Simulation summary

r2SCAN+rVV10 predicts that BeK$_{2}$GeSe$_{4}$ (I$\bar{4}$, no. 82) has an energy offset between the first and second valence bands of 0.63 eV.
r2SCAN+rVV10 gives C$_{8}$H$_{4}$FNO$_{2}$ (P2$_{1}$/c, no. 14) an energy offset between the first and second valence bands of 0.00 eV.